{"formula": "Sc4InAl2N7", "sg": "R-3m", "xc": "MS-PBEl", "reciprocal of the direction-averaged inverse hole effective mass [m₀]": 0.630}
{"formula": "Sm2MnIr2", "sg": "C2/m", "xc": "hybrid DFT (HSE06)", "density of states N(E) averaged over approximately EF ± 0.4 eV [states/eV per atom]": 0.653, "spin polarisation near the Fermi level [%]": 37.94, "maximum site-projected spin moment [μB]": 5.212}
{"formula": "KIrS2", "sg": "R-3m", "xc": "DFT (PBEsol)", "elastic stiffness coefficient c13 [GPa]": 43.91, "elastic stiffness coefficient c33 [GPa]": 85.22, "elastic stiffness coefficient c44 [GPa]": 36.83, "Poisson's ratio from the Hill-averaged bulk and shear moduli": 0.262, "polycrystalline P-wave velocity [km s⁻¹]": 4.629, "isotropic aggregate VS [km s⁻¹]": 2.629}
{"formula": "Co4Ga", "sg": "I4/m", "xc": "DFT (r2SCAN)", "magnetic moment [μ_B/atom]": 1.34}
{"formula": "C4Br6", "sg": "R-3m", "case": "at 4.5 GPa", "xc": "DFT (LDA)", "electron band mass [m₀]": 1.03}
{"formula": "Ta2V4FeIr", "sg": "Pm", "case": "+0.5% uniaxial strain along [010]", "xc": "DFT (r2SCAN)", "cell length a [Å]": 4.843, "lattice parameter b [Å]": 4.829, "unit-cell parameter c [Å]": 4.868, "mass per unit volume [g/cm3]": 11.87, "average nearest-neighbor distance ⟨dNN⟩ [Å]": 2.463, "smallest first-neighbour distance of iridium [Å]": 2.680}
{"formula": "Rb2CaBr4", "sg": "I4/mmm", "xc": "LAK", "average volume per atom [A^3/atom]": 39.1}
{"formula": "Cd3Hg3Se2Te4", "sg": "Cm", "xc": "optPBE-vdW", "remark": "doubtful: it includes the strain energy of another functional's geometry", "enthalpy of formation [eV per atom]": -0.27}
{"formula": "Mo2ZrVSe8", "sg": "Pmm2", "xc": "r²SCAN+D3(BJ)", "mass per unit volume [g/cm3]": 6.234, "average nearest-neighbor distance ⟨dNN⟩ [Å]": 2.540, "cell length a [Å]": 3.388, "lattice parameter b [Å]": 12.79, "unit-cell parameter c [Å]": 5.934, "average distance from the Zr site to its 6 nearest neighbors [Å]": 2.650}
{"formula": "MgHg2Zn3Se6", "sg": "Pmm2", "case": "external pressure of 2 GPa", "xc": "DFT (r2SCAN)", "calculated energy gap [eV]": 0.94}
{"formula": "chalcopyrite silver aluminum diselenide", "xc": "HSEsol", "electron band mass [m₀]": 0.15}
{"formula": "Ni8CuAu3", "sg": "P-6m2", "xc": "EAM (force field)", "elastic stiffness coefficient c44 [GPa]": 8.92, "Poisson's ratio from the Hill-averaged bulk and shear moduli": 0.405}